First-principles data

otherwise H-covered Si(001)-2×1, reaction SbH3(g) → SbH2* + H* (dissociative adsorption) at the two atoms of one dimer (bare Si and bare Si), 2.36 nm² cell
functional: r2SCAN+rVV10
d(Sb-Si) of the new bond, product: 2.59 angstrom
d(H-Si) of the new bond, product: 1.49 angstrom